Compound  System  Functional  Remark  Result
amorphous Ga-Zn oxide (Ga:Zn = 1:5)  Zn atom (bonded to 4 O at 1.90 to 2.07 Å) (the lower in coupling of 2 such), defect-free, quenched sample 5  HSE06 on r2SCAN geometries  such values missed their lab check; a learned potential made the glass  ⁶⁷Zn C_Q 22.8 MHz
amorphous In-Zn-O with In:Zn = 1:5  Zn atom (bonded to 4 O; 3.75 Å from the defect) at an O vacancy (charge +2; the missing O was bonded to 4 Zn; nearest metals Zn at 1.9 Å, Zn at 1.9 Å, Zn at 2.1 Å, Zn at 2.3 Å and Zn at 3.4 Å)  r2SCAN  such values missed their lab check; a learned potential made the glass; includes a lasting rearrangement of the glass  ⁶⁷Zn C_Q 11.0 MHz; electric-field-gradient (EFG) asymmetry η 0.74
amorphous In-Zn-O with In:Zn = 1:2  Zn atom (with a share of the trapped electrons; neighbours O at 1.97, 2.01 and 2.43 Å; nearest metal Zn at 2.43 Å; 1.48 Å from the defect) at an O vacancy (charge 0; the missing O was bonded to 1 In and 3 Zn; nearest metals Zn at 1.5 Å, Zn at 1.7 Å, Zn at 1.8 Å, In at 2.8 Å and In at 2.9 Å)  r2SCAN  such values missed their lab check; a learned potential made the glass  ⁶⁷Zn C_Q 30.7 MHz; electric-field-gradient (EFG) asymmetry η 0.68